Calculations on orthorhombic MgCdZnSe3 (Imm2, #44) with PET-OMat-S (machine-learned potential) yield a formation energy of -0.85 eV per atom.
With r²SCAN, we obtain for the (001) face of cubic manganese fluorotitanate (Fm-3m, #225) (slab thickness = 7.9 Å) a surface formation energy of 0.28 J/m2.